[transition-state theory on HSE06-D3(BJ)//r²SCAN+rVV10] OH-terminated amorphous SiO2 (4.1 OH nm⁻²), tricarbonyl(trimethylenemethane)ruthenium adsorbed on a full inhibitor layer of benzoic acid (bound by PhCOOH + OH* → C7H5O2* + H2O; 3.4 per nm²), 1.45 nm² surface unit cell (remark: not checked against measurements; one patch of a glass that a learned potential made; the slab has a lower form; with estimated vibrations): log10 of the rate coefficient for molecular desorption in s⁻¹ at 150 °C = 12.2